Calculated properties

formula, functional, thermal trap depth of the first electron [eV], E_opt of the first trapped electron [eV], effective correlation energy U_eff [eV], EB [eV]
"threefold oxygen vacancy next to both dopants in (Ta, Al) co-doped HfO2 at Δμ(O) = −4 eV", "VASP (HSE06 single points, Freysoldt)", 1.73, 3.12, 0.0734, 0.857